DFT results

Ag4NiCo2MnO8 (P2/m) | r2SCAN+U | computed band gap Eg 0.57 eV
BaPbLa2Ga2O8 (P-1) | hybrid DFT (HSE06) | computed band gap Eg 4.76 eV
KMgAlP2 (P2/m) | hybrid DFT (HSE06) | computed band gap Eg 2.09 eV
Ti4Cu2O (Fd-3m) | DFT (r2SCAN) | computed band gap Eg 0.00 eV